We ran DFT (PBEsol) on Nb$_5$Ni [Cmmm] (+2% isotropic strain within the (001) plane) and found that its density of states within about 0.2 eV of the Fermi level is 1.032 states/eV per atom, its energy relative to the unstrained cell is 10.94 meV/atom and its mean in-plane stress, positive in tension is 5.103 GPa.
We ran r2SCAN-L on Y$_2$SiSe [R$\bar{3}$m] (in the unit cell of Sc$_2$SiSe) and found that its density of states within about 0.2 eV of the Fermi level is 0.235 states/eV per atom and its mean Fermi velocity is 4.947 10⁵ m/s.
We ran HISS+SOC on Au$_2$SiSb [R3m] (in the unit cell of Au$_2$GaSb) and found that its density of states within about 0.2 eV of the Fermi level is 0.398 states/eV per atom and its mean Fermi velocity is 10.05 10⁵ m/s.
We ran HSE12 on Co2Zn2Ge [P-3m1] and found that its density of states within about 0.2 eV of the Fermi level is 0.328 states/eV per atom.
We ran HISS on Ru$_2$Ni [P$\bar{3}$m1] and found that its density of states within about 0.2 eV of the Fermi level is 0.879 states/eV per atom and its mean Fermi velocity is 5.556 10⁵ m/s.
We ran hybrid DFT (HSE06) on MnFe$_2$Pt [I4/mmm] (remark: not the ground state) and found that its density of states within about 0.2 eV of the Fermi level is 0.530 states/eV per atom, its spin polarisation near the Fermi level is -59.19 % and its largest spin moment on one atom is 4.104 μB.
When Ga$_4$NAs$_3$ [Pmm2] (in the unit cell of Ga$_4$NP$_3$) is calculated with DFT (LDA), the density of states within about 0.2 eV of the Fermi level is 0.040 states/eV per atom.
We ran SOGGA on beta-LiAl [Fd-3m] and found that its density of states within about 0.2 eV of the Fermi level is 0.204 states/eV per atom, its mean Fermi velocity is 5.437 10⁵ m/s, its Drude plasma energy (mean over directions) is 3.127 eV and its resistivity times mean free path, ρλ (mean over directions) is 29.95 10⁻¹⁶ Ω m².
We ran DFT (PBEsol) on TaNbCN [Pmm2] and found that its density of states within about 0.2 eV of the Fermi level is 0.521 states/eV per atom, its mean Fermi velocity is 3.835 10⁵ m/s, its shear modulus (Hill average) is 195.1 GPa, its Young's modulus (Hill average) is 486.4 GPa, its Drude plasma energy (mean over directions) is 4.577 eV and its resistivity times mean free path, ρλ (mean over directions) is 10.21 10⁻¹⁶ Ω m².
When YScCu$_2$Ga$_2$ [P$\bar{3}$m1] (at 9 GPa) is calculated with vdW-DF-cx, the density of states within about 0.2 eV of the Fermi level is 0.520 states/eV per atom.
We ran PBEsol+U on mercuric oxide (HgO) [R3m] (in the unit cell of CdO) and found that its density of states within about 0.2 eV of the Fermi level is 0.105 states/eV per atom.
When WRuNi$_2$ [I4/mmm] is calculated with WC, the density of states within about 0.2 eV of the Fermi level is 1.085 states/eV per atom and the energy relative to the I-4m2 structure is 29.45 meV/atom.